Computed values

Crystal, Symmetry, System, Method, Remark, Result
Ga3AlP4, No. 215, "Al-site Ni (Ni_Al), alloy with ordered site occupancies", HSE06 hybrid DFT, less sure for a partly filled d or f shell; this method missed its lab check, E(0/1−) - E_VBM 0.55 eV; E_CBM - E(0/1−) 1.74 eV; E(1−/2−) - E_VBM 1.68 eV; E_CBM - E(1−/2−) 0.60 eV
HfZrO4, No. 7, "Zr-site La (La_Zr), N↑ − N↓ equivalent to 1 μB at q = 0 and 0 μB at q = -1", DD-r2SCAN, the same atoms are lower as another defect, E(0/1−) - E_VBM 1.11 eV; E_CBM - E(0/1−) 5.22 eV
MgZn7Se8, F-43m, "Sc on Mg's site, an ordered alloy", HSE06 + a hydrogenic model with r2SCAN's band mass, less sure for a partly filled d or f shell; the host's gap may be too narrow; this method missed its lab check, E(1+/0) - E_VBM 2.47 eV; E_CBM - E(1+/0) 0.02 eV
Hf_Pt point defect in suspended monolayer 1T-PtSe2, -, -, HSE06 hybrid DFT, such values missed their lab check, E(1+/0) - E_VBM -0.14 eV; E_CBM - E(1+/0) 2.12 eV; ε(+1/0) − E_vac -6.27 eV; E(0/1−) - E_VBM 2.13 eV; E_CBM - E(0/1−) -0.15 eV; ε(0/-1) − E_vac -4.00 eV
monoclinic HfO2, P21/c, interstitial Mo, r2SCAN with HSE06 band edges, a lower state may be missing; less sure for a partly filled d or f shell; the host's gap may be too narrow, E(0/1−) - E_VBM 4.95 eV; E_CBM - E(0/1−) 0.73 eV
diamond cubic Si, Fd-3m, "As on Si's site next to interstitial Ni, net spin 0 μB at charge +1 and 1 μB at charge 0", r2SCAN meta-GGA, the pair isn't bound at some charges; depends on the cell's size; this method missed its lab check, E(1+/0) - E_VBM 0.74 eV; E_CBM - E(1+/0) 0.04 eV
Mg3CdTe4, P-43m, "interstitial W, an ordered alloy", HSE06 hybrid DFT, "a lower state may be missing; spin-orbit coupling matters here, and is left out; less sure for a partly filled d or f shell; a charge may not be stable; the host's gap may be too narrow; this method missed its lab check", E(2+/1+) - E_VBM 1.48 eV; E_CBM - E(2+/1+) 1.27 eV; E(1+/0) - E_VBM 1.71 eV; E_CBM - E(1+/0) 1.04 eV
rutile SnO2, P42/mnm, "N on O's site, net spin 1 μB at charge +4 and 2 μB at charge +3, in a metastable form at charge +3", HSE06 hybrid DFT, it has rearranged away from the named sites; the same atoms are lower as another defect; one charge is never the lowest (negative U), E(4+/3+) - E_VBM 2.26 eV; E_CBM - E(4+/3+) 0.61 eV
substitutional Mn on the Mo site with an adjacent H adatom in freestanding single-layer 2H-MoSe2, -, -, r2SCAN+rVV10 + SOC, such values missed their lab check, E(1−/2−) - E_VBM 2.17 eV; E_CBM - E(1−/2−) -0.71 eV; ε(-1/-2) − E_vac -3.31 eV
rutile GeO2, -, "Ge-site Cd (Cd_Ge), most stable geometry for each charge state", r2SCAN meta-GGA, not checked against measurements, "E(0/1−) - E_VBM 0.17 eV; pressure dependence of the (0/-1) level above E_V, d(E_T − E_V)/dP 21 meV/GPa; pressure coefficient of the energy separation from the (0/-1) level up to the CBM 30 meV/GPa"
beta-Ga2O3, No. 12, "H–O complex (H_i–O_i), N↑ − N↓ equivalent to 0 μB at q = +1 and 1 μB at q = 0", DD-r2SCAN, one charge is never the lowest (negative U), E(1+/0) - E_VBM 3.67 eV; E_CBM - E(1+/0) 1.87 eV
zinc-blende GaAs, F-43m, "B on Ga's site next to Ga on As's site, in its lowest form at each charge", DD-r2SCAN, the spin is unsure, "E(1+/0) - E_VBM 0.19 eV; pressure dependence of the (+1/0) level above E_V, d(E_T − E_V)/dP -14 meV/GPa; pressure coefficient of the energy separation from the (+1/0) level up to the CBM 128 meV/GPa"
MgAl2O4 spinel, -, Cl interstitial defect (Cl_i), r2SCAN with HSE06 band edges, a lower state may be missing; not converged with the cell's size; the host's gap may be too narrow; the guest may have taken a host atom's site, E(1+/0) - E_VBM 3.49 eV; E_CBM - E(1+/0) 3.69 eV
alpha-quartz SiO2, No. 154, "Ge–Zr complex (Ge_Si–Zr_Si), N↑ − N↓ equivalent to 0 μB at q = 0 and 1 μB at q = -1", r2SCAN meta-GGA, the same atoms are lower as another defect; the pair isn't bound at some charges; this method missed its lab check, E(0/1−) - E_VBM 5.79 eV; E_CBM - E(0/1−) 0.82 eV
Cl on Se's site beside Cl on Se's site across the layer in free-standing monolayer 2H-WSe2, -, -, dielectric-dependent range-separated hybrid r2SCAN, such values missed their lab check, E(0/1−) - E_VBM 2.10 eV; E_CBM - E(0/1−) 0.47 eV; ε(0/-1) − E_vac -3.66 eV
InAlP2, No. 115, In-site Pd (Pd_In), DD-RSH-CAM, less sure for a partly filled d or f shell, E(1+/0) - E_VBM 0.37 eV; E_CBM - E(1+/0) 2.01 eV; E(0/1−) - E_VBM 0.90 eV; E_CBM - E(0/1−) 1.48 eV; E(1−/2−) - E_VBM 1.59 eV; E_CBM - E(1−/2−) 0.79 eV
excess Mo atom in non-crystalline As2Se3, -, "energetically preferred site of each cell, arithmetic mean over cells", PBEsol on r2SCAN geometries, not checked against measurements; a learned potential made the glass; the guest binds to a flaw of the glass in some cells; inside a band, E(5+/4+) - E_VBM -0.66 eV; E(4+/2+) - E_VBM -0.35 eV
interstitial Cl inside the layer in free-standing monolayer ZrNCl (β), -, -, r2SCAN+rVV10, the same atoms are lower as another defect; its charges may be different centres; such values missed their lab check, E(0/1−) - E_VBM 2.01 eV; E_CBM - E(0/1−) 0.18 eV; ε(0/-1) − E_vac -4.93 eV
MgO, -, "O-site N (N_O), N↑ − N↓ equivalent to 1 μB at q = +2 and 2 μB at q = +1", r2SCAN meta-GGA, one charge is never the lowest (negative U); one charge would lose its carrier to a band; this method missed its lab check, E(2+/1+) - E_VBM -1.02 eV; E_CBM - E(2+/1+) 6.71 eV
cubic Sc2O3, No. 206, "O-site N (N_O), spin magnetic moments of 1 and 2 μB in charge states +4 and +3, respectively, metastable in charge state +3", HSE06 hybrid DFT, it has rearranged away from the named sites; one charge is never the lowest (negative U), E(4+/3+) - E_VBM 3.37 eV; E_CBM - E(4+/3+) 2.34 eV
sapphire (Al2O3), -, "oxygen divacancy (V_O–V_O), N↑ − N↓ equivalent to 1 μB at q = -1 and 0 μB at q = -2", DD-r2SCAN, -, E(1−/2−) - E_VBM 8.76 eV; E_CBM - E(1−/2−) 1.39 eV
hafnon (HfSiO4), -, "B–Si complex (B_Si–Si_Hf), most stable geometry for each charge state", r2SCAN meta-GGA, the pair may not be bound; its two charges lie on unlike sites or axes; not checked against measurements, "E(2−/3−) - E_VBM 5.49 eV; pressure dependence of the (-2/-3) level above E_V, d(E_T − E_V)/dP 55 meV/GPa; pressure coefficient of the energy separation from the (-2/-3) level up to the CBM -30 meV/GPa"
AlSb, -, Al-site Re (Re_Al), r2SCAN+rVV10 with HSE06 band edges, "spin-orbit coupling matters here, and is left out; less sure for a partly filled d or f shell; a charge may not be stable", E(2+/1+) - E_VBM 0.06 eV; E_CBM - E(2+/1+) 1.70 eV
isolated Cr adatom on an unsupported 1T-SnS2 monolayer, -, -, r2SCAN+rVV10 + SOC, "the adatom has sunk in, nearly as a split interstitial; such values missed their lab check", E(1+/0) - E_VBM 1.05 eV; E_CBM - E(1+/0) 0.90 eV; ε(+1/0) − E_vac -6.06 eV
InAl3As4, P-43m, "Te on As's site, an ordered alloy", DD-RSH-CAM, a charge may not be stable; this method missed its lab check, E(1+/1−) - E_VBM 2.20 eV; E_CBM - E(1+/1−) 0.06 eV
rhombohedral LaAlO3, No. 167, "Mg–vacancy complex (Mg_Al–V_O), most stable geometry for each charge state", DD-r2SCAN, not checked against measurements, E(0/1−) - E_VBM 4.69 eV
C, No. 227, "substitutional Re (Re_C), N↑ − N↓ equivalent to 1 μB at q = 0 and 0 μB at q = -1", HSE06 hybrid DFT, -, E(0/1−) - E_VBM 3.23 eV; E_CBM - E(0/1−) 2.07 eV
excess Co atom in non-crystalline ZnSnO3, -, "energetically preferred site of each cell, arithmetic mean over cells", PBEsol on r2SCAN geometries, not checked against measurements; a learned potential made the glass; charge or spin leaves the guest in some cells; this method may prefer other sites, E(3+/2+) - E_VBM 0.56 eV
tetragonal perovskite PbTiO3, -, Ti-site Bi (Bi_Ti), HSE06 hybrid DFT, "spin-orbit coupling matters here, and is left out; the host's gap is unsure; this method missed its lab check", E(1+/1−) - E_VBM 0.95 eV; E_CBM - E(1+/1−) 2.17 eV
4H-SiC, -, "Sc–vacancy complex (Sc_Si–V_C), most stable geometry for each charge state", DD-r2SCAN, not checked against measurements, "E(1+/0) - E_VBM 1.61 eV; pressure dependence of the (+1/0) level above E_V, d(E_T − E_V)/dP 0 meV/GPa; pressure coefficient of the energy separation from the (+1/0) level up to the CBM 3 meV/GPa"
ZnSe, -, "Li–N complex (Li_Zn–N_Se), most stable geometry for each charge state", DD-r2SCAN, the pair may not be bound; not checked against measurements, "E(1−/2−) - E_VBM 1.23 eV; pressure dependence of the (-1/-2) level above E_V, d(E_T − E_V)/dP -30 meV/GPa; pressure coefficient of the energy separation from the (-1/-2) level up to the CBM 100 meV/GPa"
Al4Sb3As, No. 215, "Ni interstitial defect (Ni_i), alloy with ordered site occupancies", DD-RSH-CAM, "a lower state may be missing; spin-orbit coupling matters here, and is left out; less sure for a partly filled d or f shell; this method missed its lab check", E(2+/1+) - E_VBM 0.43 eV; E_CBM - E(2+/1+) 1.04 eV